Simulation summary

crystal & space group & system & theory & result \\
\hline
bcc V & - & +1.5% [111] uniaxial strain & r2SCAN & resistivity times mean free path, ρλ (along c) 3.401 10⁻¹⁶ Ω m²; energy relative to the unstrained cell 0.798 meV/atom; uniaxial stress, positive in tension 0.935 GPa \\
YRh3Al2 & P6/mmm & using the YCu3Al2 cell parameters & PBEsol & resistivity times mean free path, ρλ (along c) 5.903 10⁻¹⁶ Ω m² \\
Ta4ON & I-4m2 & using the Ta4CN cell parameters & r2SCAN & resistivity times mean free path, ρλ (along c) 13.55 10⁻¹⁶ Ω m² \\
ScAgSn2 & P4/mmm & - & r2SCAN & resistivity times mean free path, ρλ (along c) 11.22 10⁻¹⁶ Ω m² \\